DFT results

Crystal, Space group, Method, Largest eigenvalue of the κ_l tensor at 300 K (HSE06 + BTE) [W/(m K)]
Sc6TeO12, R-3, HSE06, 9.61
Ca2SnO4, No. 55, HSE06, 15.93